When the (010) face of monoclinic SiCO4 [Cc] (7.8 Å film) is calculated with PBE, the E_surf is -0.2 J m⁻².
When the (100) face of tetragonal ordered Cd0.6Hg0.4Te [I-4m2] (4.6 Å film) is calculated with PBEsol, the E_surf is 0.2 J m⁻².
We ran PBEsol on the (10-10) face of hexagonal close-packed Ti (20.1 Å film) and found that its E_surf is 2.2 J m⁻². In the lab, Ti (P63/mmc) shows a mean surface energy of 1.7 J/m².
When the (11-20) face of trigonal ordered PbS0.5Se0.5 [P3m1] (10.4 Å film) is calculated with TPSS (remark: doubtful: it includes the strain energy of another functional's geometry), the E_surf is 0.4 J m⁻².
When the (100) face of orthorhombic ordered Ga0.2Al0.8Sb [Imm2] (6.5 Å film) is calculated with r2SCAN+D4 (remark: doubtful: it includes the strain energy of another functional's geometry), the E_surf is 0.7 J m⁻².
When the (11-20) face of hexagonal intermetallic FeCo2 [P-6m2] (3.7 Å film) is calculated with EAM (force field), the E_surf is 2.1 J m⁻².
We ran PET-MAD-S 1.6 (machine-learned potential) on the (10-10) face of hexagonal intermetallic LiCu2Cd [P6_3/mmc] (3.7 Å film) and found that its E_surf is 1.3 J m⁻².
When the (0001) face of hexagonal In [P6_3/mmc] (19.4 Å film) is calculated with PBEsol (remark: doubtful: it includes the strain energy of another functional's geometry), the E_surf is 0.4 J m⁻². Experiment gives In (I4/mmm) a mean surface energy of 0.63 J/m² (generally measured just below melting point).
When the (110) surface of ZnO [F-43m] (9.8 Å film) is calculated with TPSS (remark: doubtful: it includes the strain energy of another functional's geometry), the E_surf is 0.9 J m⁻².
When the (100) surface of CaMnO3 [Pnma] (7.9 Å film) is calculated with PBEsol (remark: not the ground state), the E_surf is 1.2 J m⁻².
We ran LDA on the (100) face of monoclinic ordered W0.5Mo0.5Si2 [C2/m] (15.6 Å film) (remark: doubtful: it includes the strain energy of another functional's geometry) and found that its E_surf is 2.8 J m⁻².
We ran r2SCAN+rVV10 on the (100) face of tetragonal GaBP2 [P-4m2] (12.3 Å film) (remark: doubtful: it includes the strain energy of another functional's geometry) and found that its E_surf is 1.2 J m⁻².
When the (11-20) face of trigonal intermetallic AuCuSnBi [P3m1] (8.9 Å film) is calculated with PBE, the E_surf is 0.5 J m⁻².
When the (110) surface of PbSi5 [C2/m] (3.9 Å film) is calculated with PET-OMat-S (machine-learned potential), the E_surf is 0.7 J m⁻².
When the (100) face of tetragonal lanthanum palladium antimonide (LaPd2Sb2) [P4/nmm] (9.3 Å film) is calculated with PBEsol, the E_surf is 0.9 J m⁻².
We ran PBEsol on the (10-10) face of hexagonal titanium cobalt silicide (TiCoSi) [P-62m] (5.2 Å film) and found that its E_surf is 3.2 J m⁻².
We ran PET-MAD-S 1.6 (machine-learned potential) on the (110) face of rock-salt CdSe (6.0 Å film) and found that its E_surf is 0.7 J m⁻².
We ran SevenNet-0 (machine-learned potential) on the (11-20) face of rhombohedral HfZrCN [R3m] (9.7 Å film) and found that its E_surf is 2.5 J m⁻².
When the (111) face of cubic lanthanum boride (LaB6) [Pm-3m] (9.5 Å film) is calculated with r2SCAN+rVV10 (remark: doubtful: it includes the strain energy of another functional's geometry), the E_surf is 1.8 J m⁻².
We ran PET-OMat-S (machine-learned potential) on the (11-20) face of Sm-type Li (4.6 Å film) and found that its E_surf is 0.5 J m⁻².
We ran PBEsol on the (001) face of orthorhombic tantalum tungsten silicide (Ta2WSi6) [C222] (6.5 Å film) and found that its E_surf is 2.5 J m⁻².
We ran PET-OMat-S (machine-learned potential) on the (010) face of monoclinic indium gallium aluminum phosphide (InGaAl2P4) [Cm] (3.9 Å film) and found that its E_surf is 0.6 J m⁻².
We ran r2SCAN on the (110) surface of NbW2CrP2 [P4mm] (4.5 Å film) (remark: doubtful) and found that its E_surf is 1.7 J m⁻².
When the (110) face of c-BN (19.1 Å film) is calculated with r2SCAN (remark: doubtful: it includes the strain energy of another functional's geometry), the E_surf is 3.0 J m⁻².